a-InGaZnO$_{4}$ at a low density of 5.24 g/cm³, Ga atom (neighbours O at 1.84, 1.89, 1.97 and 2.15 Å; H at 1.65 Å; nearest metal In at 3.03 Å; 1.65 Å from the defect) at an O vacancy holding one H (charge -1; as H on metal; the missing O was bonded to 1 In, 1 Ga and 1 Zn; nearest metals Ga at 1.7 Å, Zn at 1.9 Å, Zn at 2.9 Å, In at 3.2 Å and In at 3.6 Å)
functional: r²SCAN ΔSCF
remark: not checked against measurements; a learned potential made the glass; it may ionize in a larger cell; metals trap two of the electrons, and in HSE06 such forms are almost never as stable as charge +1; without the cell's charged background, about 0.2 eV higher per unit of positive charge
ΔBE(Ga 2p) relative to the Ga mean in the defect-free film: -0.11 eV

amorphous form of Ga$_{2}$O$_{3}$, Ga atom (neighbours O at 1.83, 1.83, 1.87 and 1.88 Å; nearest metal Ga at 2.91 Å; 2.17 Å from the defect) at an O vacancy (charge +2; the missing O was bonded to 4 Ga; nearest metals Ga at 2.1 Å, Ga at 2.2 Å, Ga at 2.3 Å, Ga at 2.4 Å and Ga at 3.3 Å)
functional: HSE06 ΔSCF on r²SCAN geometries
remark: not checked against measurements; a learned potential made the glass; without the cell's charged background, about 0.2 eV higher per unit of positive charge
ΔBE(Ga 2p) relative to the Ga mean in the defect-free film: 0.49 eV

a-Al$_{2}$O$_{3}$ on a-InGa$_{3}$Zn$_{2}$O$_{8}$, Ga atom (bonded to 4 O at 1.83 to 1.90 Å; 5.6 Å into the amorphous InGa3Zn2O8 from the interface) in a stack
functional: r²SCAN ΔSCF on HSE06 geometries
remark: atoms' shifts narrowly missed their lab check; one small model of the interface
Ga 2p binding energy shift relative to the average inside the amorphous InGa$_{3}$Zn$_{2}$O$_{8}$: 0.23 eV

amorphous In-Ga-Zn oxide (In:Ga:Zn = 1:3:2), nearest metal to an H on metal at an O vacancy holding one H (charge -1; with two electrons trapped on metals)
functional: HSE06 ΔSCF on r²SCAN geometries
remark: not checked against measurements; a learned potential made the glass; without the cell's charged background, about 0.2 eV higher per unit of positive charge; some sites may ionize in a larger cell; some sites include a lasting rearrangement of the glass; most sites are probably less stable than at charge +1
site-averaged Ga 2p CLS (10 Ga sites, site BE minus mean Ga BE in the defect-free film): -0.18 eV
ΔE$_{B}$(Ga 2p) relative to the Ga average in the defect-free film (minimum of 10 Ga sites): -0.52 eV
Ga 2p BE shift vs. the defect-free film's Ga mean (highest of 10 sites occupied by Ga): 0.13 eV
average Ga 2p BE shift for the 7 sites with 3 O and 1 H nearest neighbors (vs. the Ga mean in the defect-free film): -0.23 eV
average Ga 2p BE shift for the 3 sites with 4 O and 1 H nearest neighbors (vs. the Ga mean in the defect-free film): -0.04 eV

amorphous mixed oxide of indium, gallium and zinc in the atomic proportions 2:3:1, metal with a share of the trapped electrons at an O vacancy holding one H (charge -1; with two electrons trapped on metals)
functional: r²SCAN ΔSCF
remark: not checked against measurements; a learned potential made the glass; without the cell's charged background, about 0.2 eV higher per unit of positive charge; most sites may ionize in a larger cell; most sites are probably less stable than at charge +1
site-averaged Ga 2p CLS (5 Ga sites, site BE minus mean Ga BE in the defect-free film): -0.79 eV
ΔE$_{B}$(Ga 2p) relative to the Ga average in the defect-free film (minimum of 5 Ga sites): -0.98 eV
Ga 2p BE shift vs. the defect-free film's Ga mean (highest of 5 sites occupied by Ga): -0.49 eV

amorphous Ga-Zn-O with Ga:Zn = 2:1, Ga atom (with a share of the trapped electrons; neighbours O at 1.89 and 1.90 Å; H at 1.58 Å; nearest metal Ga at 2.40 Å; 1.3 Å from the defect) at an O vacancy holding one H (charge -1; as H on metal; the missing O was bonded to 2 Ga and 1 Zn; nearest metals Ga at 1.3 Å, Ga at 2.0 Å, Zn at 2.1 Å, Ga at 3.1 Å and Ga at 3.3 Å)
functional: HSE06 ΔSCF on r²SCAN geometries
remark: not checked against measurements; a learned potential made the glass; metals trap two of the electrons, and in HSE06 such forms are almost never as stable as charge +1; without the cell's charged background, about 0.2 eV higher per unit of positive charge
ΔBE(Ga 2p) relative to the Ga mean in the defect-free film: -0.34 eV

amorphous mixed oxide of indium, gallium and zinc in the atomic proportions 10:1:1, Ga atom (neighbours O at 1.86, 1.87, 1.90, 2.00 and 2.12 Å; nearest metal In at 3.05 Å), defect-free, quenched sample 1
functional: LAK ΔSCF on r²SCAN geometries
remark: not checked against measurements; a learned potential made the glass
ΔBE(Ga 2p) relative to the Ga mean in the defect-free film: 0.00 eV

amorphous In-Ga-Zn oxide (In:Ga:Zn = 2:1:1), Ga atom (with a share of the trapped electrons; neighbours O at 1.81, 1.85 and 1.93 Å; nearest metal In at 2.67 Å; 1.91 Å from the defect) at an O vacancy (charge 0; the missing O was bonded to 3 In and 1 Ga; nearest metals In at 1.8 Å, Ga at 1.9 Å, In at 2.6 Å, In at 3.4 Å and In at 3.6 Å)
functional: HSE06 ΔSCF on r²SCAN geometries
remark: not checked against measurements; a learned potential made the glass
ΔBE(Ga 2p) relative to the Ga mean in the defect-free film: -0.59 eV

a-HfO$_{2}$ on a-InGaZn$_{4}$O$_{7}$, Ga atom (bonded to 3 O at 1.84 to 1.94 Å and 1 N at 1.86 Å; bonded to the added N; 0.2 Å into the amorphous HfO2 from the interface) at an O vacancy with 2 N in place of 2 O beside it (charge +2; 0.8 Å into the amorphous InGaZn4O7 from the interface) in a stack
functional: PBEsol ΔSCF on HSE06 geometries
remark: atoms' shifts narrowly missed their lab check; one small model of the interface; includes a wider rearrangement of the stack; atoms move off their sites
Ga 2p CLS vs. the same atom with the defect absent: 0.08 eV
initial-state contribution to the Ga 2p core-level shift relative to the same atom without the defect: 0.37 eV
final-state component of the Ga 2p CLS vs. the same atom in the defect-free cell: -0.29 eV

GaAs, defect pair of interstitial H and an As vacancy defect, charge 0, atom: Ga with 3 As at 2.49 to 2.69 Å and 1 Ga at 2.79 Å, 2.0 Å from the defect
functional: PBEsol ΔSCF on r²SCAN geometries
remark: such values missed their lab check, which had only other elements; one k-point can split like atoms by about 0.3 eV
Ga 2p binding energy shift with respect to the pristine bulk: -0.21 eV

amorphous mixed oxide of indium, gallium and zinc in the atomic proportions 1:4:1, nearest metal to an H on metal at an O vacancy holding one H (charge -1; with two electrons trapped on metals)
functional: r²SCAN ΔSCF
remark: not checked against measurements; a learned potential made the glass; without the cell's charged background, about 0.2 eV higher per unit of positive charge; some sites may ionize in a larger cell; some sites include a lasting rearrangement of the glass; most sites are probably less stable than at charge +1
site-averaged Ga 2p CLS (6 Ga sites, site BE minus mean Ga BE in the defect-free film): -0.21 eV
ΔE$_{B}$(Ga 2p) relative to the Ga average in the defect-free film (minimum of 6 Ga sites): -0.49 eV
Ga 2p BE shift vs. the defect-free film's Ga mean (highest of 6 sites occupied by Ga): 0.34 eV
average Ga 2p BE shift for the 3 sites with 3 O and 1 H nearest neighbors (vs. the Ga mean in the defect-free film): -0.21 eV
average Ga 2p BE shift for the 3 sites with 4 O and 1 H nearest neighbors (vs. the Ga mean in the defect-free film): -0.21 eV

amorphous In-Ga-O with In:Ga = 1:5, Ga atom (neighbours O at 1.87, 1.91, 2.00 and 2.09 Å; H at 1.59 Å; nearest metal Ga at 3.01 Å; 1.59 Å from the defect) at an O vacancy holding two H (charge 0; as two H on metals; the missing O was bonded to 1 In and 3 Ga; nearest metals Ga at 2.1 Å, Ga at 2.1 Å, In at 2.3 Å, Ga at 2.8 Å and In at 3.5 Å)
functional: HSE06 ΔSCF on r²SCAN geometries
remark: not checked against measurements; a learned potential made the glass
ΔBE(Ga 2p) relative to the Ga mean in the defect-free film: -0.51 eV